Calculated properties

| compound | space group | case | functional | remark | result |
|---|---|---|---|---|---|
| MoMn<sub>2</sub>Si | C2/m, #12 | - | hybrid DFT (HSE06) | - | computed electronic band gap 0.00 eV |
| CsRbSb2S4 | C2 | (100) surface, 7.9 Å film | HSEsol | - | electron affinity χ 1.75 eV |
| TaRu<sub>2</sub>In | P4/mmm, #123 | substitutional Tl on the In site, site fraction 1/8 | r²SCAN+D3(BJ)-ATM | - | computed ε(lowest unoccupied) − ε(highest occupied) 0.000 eV |
| Mg<sub>5</sub>Al<sub>9</sub> | R-3m, #166 | neutral Mg-on-Al antisite defect (site 1 of 3), supercell of 56 atoms | DFT (r2SCAN) | - | mean radial shift ⟨Δr⟩ of the defect's first neighbours (negative if inward) 0.074 Å; largest atomic shift in the host crystal 0.090 Å |
| CdBiS<sub>2</sub>Cl | C2/m, #12 | (110) facet, 11.3 Å thick | DFT (r2SCAN) | - | electron affinity χ 3.84 eV |
| Ba<sub>4</sub>PdCuZn<sub>2</sub> | P-6m2, #187 | (11-20) facet, 11.2 Å thick | vdW-DF3-opt1 | - | density of states N(E) averaged over approximately E<sub>F</sub> ± 0.2 eV 0.866 states/eV per atom |
| Zr4In2N | I41/amd | (110) surface, 7.8 Å film | HISS | doubtful: it includes the strain energy of another functional's geometry | surface energy per unit area 1.98 J/m2 |
| SrPtAl2 | R-3m | (10-10) surface, 9.9 Å film | DFT (LDA) | doubtful: it includes the strain energy of another functional's geometry | surface energy per unit area 1.39 J/m2 |
| YCuAl | P-62m, #189 | neutral Al vacancy, supercell of 27 atoms | DFT-PBEsol | - | density of states N(E) averaged over approximately E<sub>F</sub> ± 0.4 eV 0.588 states/eV per atom |
| Ti<sub>3</sub>Bi | Pm-3n, #223 | neutral Ti vacancy, supercell of 32 atoms | DFT-PBEsol | - | density of states N(E) averaged over approximately E<sub>F</sub> ± 0.4 eV 1.445 states/eV per atom |
| CoPS | Pmn2<sub>1</sub>, #31 | (100) facet, 13.4 Å thick | hybrid DFT (HSE06) | - | computed smallest valence-to-conduction band gap at the same k-point 0.606 eV |
| La<sub>6</sub>Pd<sub>9</sub>Au<sub>3</sub>Si<sub>2</sub>Sb<sub>10</sub> | P2, #3 | pair in the far arrangement | DFT-PBEsol | - | density of states N(E) averaged over approximately E<sub>F</sub> ± 0.4 eV 0.362 states/eV per atom |
| Rb<sub>2</sub>CaMgSb<sub>2</sub> | P-4m2, #115 | neutral Ca vacancy, supercell of 24 atoms | DFT-PBEsol | doubtful: the moment doesn't fit the electron count, so bands are partly filled on this k-mesh | cell spin magnetic moment 1.038 Bohr magnetons; largest single-site spin moment (m<sub>max</sub>) 0.134 Bohr magnetons |
| CoPt5 | P-62m | (10-10) surface, 12.3 Å film | hybrid DFT (HSE06) | - | work function Φ 5.00 eV |
| MgZr<sub>6</sub>Sn | P-6m2, #187 | - | hybrid DFT (HSE06) | - | V/N 22.3 A^3/atom |
| TiIrRhAl | Imm2, #44 | - | hybrid DFT (HSE06) | - | V/N 14.0 A^3/atom |